rev-vdW-DF2 predicts that the transfer of one hydrogen atom from adsorbed MoO2(NH2)Br2 to the Mo/N-terminated β-Mo2N(001) surface to leave adsorbed MoO2(NH)Br2 (remark: this method puts whole depositions too far uphill) has a reaction energy E_rxn, non-interacting separate adsorbates of 0.46 eV.

optB88-vdW//r2SCAN+rVV10 gives the reaction [C11H19O2]* + MoO2Cl2 → Cl* + [C11H19O2]MoO2Cl* at a full inhibitor layer of 2,2,6,6-tetramethyl-3,5-heptanedione (enol) (bound by Hthd + OH* → C11H19O2* + H2O; 1.8 per nm²), less one molecule per cell, on a-Al2O3 slab with 7.2 surface OH per nm² (slab cell with a surface area of 1.11 nm²) (remark: not checked against measurements; in the adsorbed product the ligand only bridges to the surface; one patch of a glass that a learned potential made; the slab has a lower form) a reaction energy from the separated reactants to the adsorbed products of -1.07 eV.

optB88-vdW//rev-vdW-DF2 predicts that IrCl3(a) + AlH2(a) → AlH2Cl(a) + IrCl2(a) on an Ir(111) surface (remark: this method puts whole depositions too far uphill; a bond is so stretched that an adsorbate may be little more than its pieces) has a reaction energy E_rxn, non-interacting separate adsorbates of -1.34 eV.

r2SCAN+rVV10//rev-vdW-DF2 gives cyclo[C(CH2CH3)(SiH3)CHCHCHCH]* → EtCp* + SiH3* on Si-terminated CoSi2(111) (remark: not checked against measurements) a reaction energy E_rxn, non-interacting separate adsorbates of -1.60 eV.